First-principles data

optB88-vdW//rev-vdW-DF2 gives the bond-breaking step that turns adsorbed HCHO into adsorbed CH2 plus oxygen adatom on Al/Co-terminated CoAl(110) (remark: the same calculation in rev-vdW-DF2 missed its lab check) an energy barrier for the surface reaction from the adsorbed initial state of 0.54 eV and a saddle-point energy with respect to the gaseous reactant of -1.10 eV.
ωB97M-V/SMD//B3LYP-D4 predicts that the aqueous cleavage of the Si-N bond of Si(NH2)2F-NHSiH3 (a cluster model of silicon nitride) by HF with H3PO4 (3 further explicit waters, etchant at 1 mol/L, its parts already together, associative path) (remark: this method missed its lab check; probably overstates the barrier, as another protonated group would leave first; ωB97M-V's Si-N barriers are far below those from measured etch rates) has a largest free energy barrier at 25 °C measured from the reactants or any preceding minimum of 38.1 kJ mol⁻¹ and a log10 k (Eyring, per bond, k in s⁻¹, 25 °C, 1 M preassociated etchant) of 6.1.
DFT (PBEsol) predicts that rutile TiO2 with 2 Al_Ti and 1 V_O per 16-f.u. cell (lowest arrangement found, (110) film strained 50% of the way to the lattice of SnO2, space group Cm, the ideal rutile cell's axes a ≤ b, single domain at 0 K and fixed strain) (remark: the same calculation in r2SCAN+rVV10 missed its lab check; the rutile cell can't hold a distortion that may lower it; for one orientation of the dopants; the cell is polar, so this may be a frozen ferroelectric's response; undoped rutile TiO2 comes out much too soft) has a min. principal dielectric constant (static) of 42.4, a median eigenvalue of the static permittivity tensor εs of 114 and a largest principal zero-frequency dielectric constant of 192.
PBEsol ΔSCF on r2SCAN+rVV10 geometries gives an N atom (bonded to 2 C; accepting an H bond from N) of gaseous N,N'-dimethyl-2,4-pentanediimine (enamine) (Hnacnac) (single molecule in vacuum) a N 1s binding energy (referenced to the vacuum level, calibrated to one measured line) of 402.90 eV and a N 1s CLS relative to N coordinated to 3 H in an isolated NH3 molecule of -2.61 eV.
ωB97M-V//ωB97X-D3(BJ) predicts that the gas-phase dissociative electron attachment e⁻ + Mo(NtBu)Me → MoMe⁻ + NtBu (remark: not checked against measurements) has an Eth (thermochemical, 0 K) of 3.53 eV.
RPBE predicts that Cu3Sn in No. 194 (remark: not checked against measurements) has an EPC constant λ of 0.327, a λtr (∥ a) of 0.363, a transport electron-phonon coupling strength λtr for current along c of 0.322 and a logarithmic mean phonon energy, ω_log of 10.1 meV.
PBEsol + transition-state theory with r2SCAN vibrations predicts that a V_{Y} center in YSi in No. 63 (remark: the same calculation in r2SCAN missed its lab check on diffusion in compounds) has a log₁₀ of the defect's own diffusivity parallel to c (cm²/s, not multiplied by defect concentration) at 300 °C of -20.4.
LAK on r2SCAN geometries predicts that an O atom (bonded to 3 In and 1 Ga at 1.92 to 2.35 Å) in amorphous In-Ga-Zn-O (In:Ga:Zn = 4:1:1) (defect-free, melt-quenched sample 3) (remark: such values missed their lab check; a learned potential made the glass) has a ¹⁷O quadrupolar coupling constant C_Q of -2.67 MHz.
r2SCAN on HSE06 geometries predicts that a nearest-neighbor V_{O}–V_{Hf} pair in ordered Hf0.5Zr0.5O2 in No. 7 (polar orthorhombic phase, Hf and Zr in alternate (001) planes, charge -3, spin 1/2, on the O site with 2 Hf and 1 Zr at a mean 2.11 Å, about C1 symmetry, nucleus: Zr with 7 O at 2.04 to 2.28 Å, 3.55 Å from the atom with the most spin) (remark: hardly checked against measurements for such a metal; the orbital term is left out, and may be large; the isotropic part lacks core polarization; in a test radical the isotropic part was over 25% off the all-electron value) has an axial hyperfine parameter b of ⁹¹Zr (defined by A∥ = a + 2b) of 0.76 MHz.
r2SCAN+rVV10 predicts that an inhibitor layer of aniline (bound by aniline → C6H6N* + H*, opening a bond of the surface) on Si(100)-(2×1), with one NH2 and one H on each dimer, and every NH2 on the same side of the row (1.18 nm² cell, 0.8 molecules per nm²) (remark: this layer may not form) has a highest occupied state of the slab referenced to the vacuum level of -4.47 eV and a lowest unoccupied level of the slab relative to vacuum of -2.90 eV.
transition-state theory on r2SCAN-D4//ωB97M-V with Lindemann falloff gives the gas-phase reaction Si3H8 → Si2H6 + SiH2 (remark: the same calculation in ωB97M-V missed its lab check on main-group rates; the saddle lies below the separated products) a log10(k_max / s⁻¹) at 300 °C in 100 Pa N2, with k_max an upper bound on the rate constant of -5.9.
r2SCAN+rVV10//rev-vdW-DF2 gives the reaction CH3C(CH)CHC(CH)CH3* + O* → CH3C(C)CHC(CH)CH3* + OH* on Ru(10-15) (remark: not checked against measurements) a reaction energy at infinite separation of the adsorbed species of -0.52 eV.
LAK with a full core hole on r2SCAN geometries predicts that an O atom (of a hydroxyl; neighbours In at 2.20 Å (which has 5 O), In at 2.27 Å (6 O), In at 2.42 Å (6 O); H at 0.970 Å; 0.97 Å from the defect) at interstitial H (charge +1; as a hydroxyl; nearest metals In at 2.6 Å, In at 2.7 Å, In at 2.7 Å, Zn at 2.8 Å and Ga at 3.2 Å) in amorphous In-Ga-Zn-O (In:Ga:Zn = 2:1:1) (convolved with a 1 eV broadening function, energies calibrated on the observed peak of ZnO) (remark: not checked against measurements; a learned potential made the glass) has an O K-edge XANES peak height (absolute cross section, peak 1 of 2) of 1.40 Mb and a σ_peak (O K-edge, 2nd of 2 peaks) of 0.82 Mb.
r2SCAN meta-GGA predicts that a Ru_{Ti} center in rock-salt TiN (remark: not checked against measurements) has a relaxation volume of 0.7 Å3, a slope of the defect formation energy versus biaxial strain in the (001) plane (tensile positive) of -20 meV/% and a formation energy change per unit tensile strain under [100] uniaxial stress of -8 meV/%.
harmonic transition-state theory on rev-vdW-DF2 predicts that the reaction Mo(CH2CHCH2)Cp(CO)2* + O* → Mo(cyclo[CCHCHCHCH])(CH2CHCH2)(CO)2* + OH* on Mo(110) (remark: this method missed its lab check on barriers) has a log₁₀(k1/s⁻¹), forward step, per site with θ = 1 for each adsorbed reactant, T = 200 °C of -3.5, a log₁₀(k1/s⁻¹), forward step, per site with θ = 1 for each adsorbed reactant, T = 300 °C of -0.7, a log₁₀(k1/s⁻¹), forward step, per site with θ = 1 for each adsorbed reactant, T = 400 °C of 1.3 and a log₁₀(k_−1/s⁻¹), reverse step, per site with θ = 1 for each reacting adsorbate, T = 300 °C of 2.0.
harmonic transition-state theory on RPBE//rev-vdW-DF2 gives the splitting of adsorbed SiH2N(C(CH3)(NCH3))(CH3) into surface-bound SiH2 and N,N'-dimethylacetamidinate fragments on the CoSi2(111) face terminated by silicon (Me-amd: N,N'-dimethylacetamidinate) a decadic logarithm of the forward rate coefficient in s⁻¹ at 200 °C of 3.4, a decadic logarithm of the forward rate coefficient in s⁻¹ at 300 °C of 5.0, a decadic logarithm of the forward rate coefficient in s⁻¹ at 400 °C of 6.1 and a log₁₀(k_−1/s⁻¹), reverse step, per site with θ = 1 for each reacting adsorbate, T = 300 °C of 6.2.